According to DFT-PBEsol, the neutral point defect V_As (6-fold site) in tantalum diarsenide in C2/m, No. 12 (-0.8% biaxial strain in the (010) plane, 36-atom supercell) has a mean outward NN displacement Δr around the defect of -0.050 angstrom and a displacement d_max of the most displaced host atom of 0.193 angstrom.
At the DFT (LDA) level, the (0001) surface of Cu2HfP2 in P-3m1 (12.2 Å film) shows an electronic DOS in a window of about ±0.2 eV centered on the Fermi energy of 0.173 states/eV per atom.
According to DFT (LDA), the point defect Al_Ge (next to 3 S and 3 Se) in Ge3SSeTe in P3m1, No. 156 (1 in every 12 substituted) has an energy of substitution of -0.52 eV.
According to SCAN, CuInSSe in R3m, No. 160 has a calculated gap between the highest occupied and lowest unoccupied levels of 0.000 eV.
At the DFT-r2SCAN level, the (110) surface of beta-cristobalite silicon(IV) oxide in I-42d, No. 122 (film thickness 10.7 Å) shows an electron affinity χ of 4.30 eV. In the lab, SiO2 (amorphous) shows an electron affinity of 0.9 eV (300 K, approximate).
At the DFT (LDA) level, an atomically thin sheet of Sb2SeTe2 in Pm, No. 6 (1L nanosheet) (remark: doubtful: it includes the strain energy of another functional's geometry) shows a formation energy from the elements of -0.11 eV/atom.
At the DFT-r2SCAN level, VCo2Sn in Fm-3m shows an electronic DOS in a window of about ±0.2 eV centered on the Fermi energy of 0.796 states/eV per atom, an average band velocity magnitude at EF of 1.760 10⁵ m/s, a spin polarization ratio near the Fermi energy of 99.99 % and a largest atomic spin magnetic moment of 1.195 μB.
At the MACE-MPA-0+D3(BJ) (machine-learned potential) level, MnZnPCl in R3m, No. 160 (remark: not the ground state) shows an atomic volume of 22.0 A^3/atom.